crystal & space group & functional & result \\
\hline
LiMnF4·H2O & Pnma & r²SCAN+U & magnetisation 0.53 T \\
D019 AlMg3 & - & DFT (r2SCAN) & nearest neighbours (Mg–Mg) 3.02 Å; nearest neighbours (Mg–Al) 3.06 Å \\
NpU2O6 & P-3m1 & r²SCAN+U & other spins edge below the valence band top 2.64 eV; other spins edge above the conduction band bottom 0.91 eV \\
La2Al3 & Fdd2 & DFT (r2SCAN) & width of hyperbolic range 0.00 eV; mean interband ε2 from 800 to 2500 nm 39 \\
Ga27As25N2 & P1 & DFT (r2SCAN) & electron effective mass 0.06 electron masses \\
BaRuSb2 & Cmcm & r²SCAN+rVV10 & colour CIELAB (L*) 71; colour CIELAB (a*) -3; colour CIELAB (b*) 3; colour CIELAB (C*) 4 \\
Nb4SnSe8 & C2/m & r²SCAN+rVV10 & reflectance (450 nm) 45 %; reflectance (550 nm) 41 %; reflectance (633 nm) 38 %; reflectance (650 nm) 37 % \\
Nb2Ti3La2Ba4O18 & R-3m & DFT (r2SCAN) & nearest neighbours (Nb–O) 1.87 Å; nearest neighbours (Ti–O) 1.93 Å; nearest neighbours (La–O) 2.56 Å; nearest neighbours (Ba–O) 2.77 Å \\
ZnHgTe2 & Cm & r²SCAN+rVV10 shifted to the HSE06 gap & refractive index at long wavelengths 3.08; electronic permittivity 9.48; refractive index at 589 nm 3.55; birefringence at long wavelengths 0.042; birefringence at 589 nm 0.097; onset of direct absorption at 1 per μm 1.07 eV \\
ZnAu2AgMg & P21/m & DFT (r2SCAN) & interband ε2 (3 eV) 6.2; interband ε2 (5 eV) 3.7 \\
In2YCa & P4/mmm & DFT (r2SCAN) & shear modulus 25.6 GPa; Young's modulus 65.3 GPa; Poisson ratio 0.28; density 5.45 g/cm³; hydrostatic bulk modulus 48.4 GPa; universal anisotropy index 3.0 \\
MgNaP & P4/nmm & DFT (r2SCAN) & hole mass (in the ab plane) 0.59 m_e; hole mass (along c) 3.4 m_e \\
Ti3CTe & Cmcm & DFT (r2SCAN) & interband ε2 (3 eV) 12; interband ε2 (5 eV) 12 \\
Y2Al2GeSi & Amm2 & DFT (r2SCAN) & absorption of a small sphere in water (400 to 700 nm) 11 μm²/μm³; absorption of a small sphere in water (700 to 1350 nm) 4.5 μm²/μm³ \\
PaTl3S4 & Cmmm & r²SCAN + spin-orbit coupling & valence spin splitting 0.00 meV; valence spin splitting coefficient α 0.00 eV Å; conduction spin splitting 0.00 meV; conduction spin splitting coefficient α 0.00 eV Å \\
Sn5Mg & C2/m & DFT (r2SCAN) & nearest neighbours (Mg–Sn) 3.18 Å; nearest neighbours (Sn–Sn) 3.24 Å \\
RhRu2HfB & P4/mmm & DFT (r2SCAN) & electrons per atom (filled shells, B 2p) 2.4; band centre from the Fermi level (filled shells, B 2p) -4.73 eV \\
MoFe4Al3 & P4/mmm & DFT (r2SCAN) & shear modulus 77.5 GPa; Young's modulus 196 GPa; Poisson ratio 0.26; density 6.48 g/cm³; hydrostatic bulk modulus 135 GPa; universal anisotropy index 1.7 \\
Pb2IO7P & P21/c & DFT (r2SCAN) & energy above hull 0.0 meV/atom; cohesive energy 4.22 eV/atom; density 6.84 g/cm³; formation energy with spin-orbit coupling -1.402 eV/atom \\
AlRhCe & Pnma & DFT (r2SCAN) & states at the Fermi level per eV per atom of its element (Ce 5d) 0.61; states at the Fermi level per eV per atom of its element (Ce 4f) 1.85; states at the Fermi level per eV per atom of its element (Rh 4d) 0.28; states at the Fermi level per eV per atom of its element (Al 3p) 0.41 \\
Zn5Rh2Sr5 & C2/m & DFT (r2SCAN) & absorption of a small sphere in water (400 to 700 nm) 27 μm²/μm³; absorption of a small sphere in water (700 to 1350 nm) 7.6 μm²/μm³ \\
Ni3YAs2 & P-3m1 & DFT (r2SCAN) & permittivity at 633 nm (ε1) 1.5; permittivity at 633 nm (ε2) 13 \\
CrMo4Ta3 & P4/mmm & DFT (r2SCAN) & electrons per atom (filled shells, Ta 5d) 3.9; band centre from the Fermi level (filled shells, Ta 5d) -2.24 eV; electrons per atom (filled shells, Mo 4d) 5.3; band centre from the Fermi level (filled shells, Mo 4d) -2.24 eV; electrons per atom (filled shells, Cr 3d) 5.1; band centre from the Fermi level (filled shells, Cr 3d) -1.87 eV \\
K2NaMnO4 & Fddd & hybrid DFT (HSE06) & computed least direct gap 3.87 eV \\
KC2O4N5·2H2O & P1 & r²SCAN+rVV10 & elastic constant (C45) -4.1 GPa; elastic constant (C46) -3.7 GPa; elastic constant (C56) -0.9 GPa \\
RbLuGeS3 & P21/m & r²SCAN+rVV10 & volume 26.6 Å³ per atom \\
Au5Sn2Ge2 & C2/m & DFT (r2SCAN) & states at Fermi level with spin-orbit coupling 0.32 per eV per atom \\
W3Nb4 & Cm & DFT (r2SCAN) & mean Bader charge (Nb) 0.42 e; mean Bader charge (W) -0.56 e \\
AlZn2Pt2RhZr3 & Amm2 & DFT (r2SCAN) & states at the Fermi level per eV per atom of its element (Zr 4d) 0.86; states at the Fermi level per eV per atom of its element (Rh 4d) 0.44; states at the Fermi level per eV per atom of its element (Pt 5d) 0.17; states at the Fermi level per eV per atom of its element (Zn 3d) 0.011; states at the Fermi level per eV per atom of its element (Al 3p) 0.49 \\
C9H12CuN2O7 & P-1 & r²SCAN+rVV10 & volume 9.2 Å³ per atom \\
BiPd5 & Cmmm & DFT (r2SCAN) & formation energy -0.18 eV per atom \\
Co2Y5 & C2/c & DFT (r2SCAN) & plasma frequency 1.25 eV; rms Fermi velocity 1.28 ×10⁵ m/s; resistivity times mean free path 44.0 ×10⁻¹⁶ Ω m²; lowest plasma frequency 1.16 eV; highest plasma frequency 1.33 eV; resistivity times mean free path along best axis 40.9 ×10⁻¹⁶ Ω m² \\